Simulation summary

At the HSE06 hybrid DFT level, the (V_Ga + Ge_Ga) complex in wurtzite GaN (net spin 3 μB at charge +1 and 2 μB at charge 0) (remark: the spin is unsure; from an extrapolated curve; such barriers missed their lab check, and real ones can be far lower) shows a classical activation energy for hole capture at charge 0, from the CC diagram of 0.08 eV. According to DD-r²SCAN, a Ni_Y center in C-type Y2O3 (on the Y site with 6 O neighbours at a mean 2.28 Å, net spin 2 μB at charge -1 and 1 μB at charge -2, in a metastable form at charge -2) (remark: a real capture probably passes through an excited state; one vibration describes it poorly; such barriers missed their lab check, and real ones can be far lower) has a height of the crossing point above the initial-state minimum in the configuration coordinate diagram, electron capture at q = -1 of 0.26 eV. At the HSE06 hybrid DFT level, an O_i center in HfZrO4 (hafnium zirconium oxide) in Pc, no. 7 (net spin 1 μB at charge +1 and 0 μB at charge 0) (remark: one charge is never the lowest (negative U); the carrier changes its orbital on the way; the host also self-traps holes; from an extrapolated curve; such barriers missed their lab check, and real ones can be far lower) shows a classical activation energy for hole capture at charge 0, from the CC diagram of 0.02 eV. According to HSE06 hybrid DFT, a Nb_Mg center in MgO (magnesium oxide) in Fm-3m, no. 225 (net spin 2 μB at charge +1 and 3 μB at charge 0) (remark: the carrier changes its orbital on the way; from an extrapolated curve; such barriers missed their lab check, and real ones can be far lower) has a classical activation energy for hole capture at charge 0, from the CC diagram of 2.33 eV.